First-principles data

| compound | symmetry | functional | computed band gap Eg [eV] |
|---|---|---|---|
| Fr2KRhF6 | Fm-3m | hybrid DFT (HSE06) | 4.62 |
| La3Pd2Au9 | Immm | hybrid DFT (HSE06) | 0.00 |
| Rb6BrCl5 | C2/m | hybrid DFT (HSE06) | 6.03 |
| triclinic C11H13N2O2PS | P-1 | hybrid DFT (HSE06) | 4.03 |
| triclinic CuCeRb2Cl8 | P-1 | hybrid DFT (HSE06) | 2.53 |
| Ba2Ag7In12 | P-6 | DFT (r2SCAN) | 0.00 |
| trigonal PdCaAsO6 | P312 | hybrid DFT (HSE06) | 0.00 |
| orthorhombic strontium sulfate (SrSO4) | Pnma | hybrid DFT (HSE06) | 7.75 |
| rhombohedral ZnTl3Rb3F8 | R-3m | hybrid DFT (HSE06) | 4.79 |
| Ba3Au4As4 | C2/m | hybrid DFT (HSE06) | 0.00 |
| triclinic FrHPO3F | P-1 | hybrid DFT (HSE06) | 6.72 |
| triclinic C12H8BrClN2O4 | P-1 | hybrid DFT (HSE06) | 3.24 |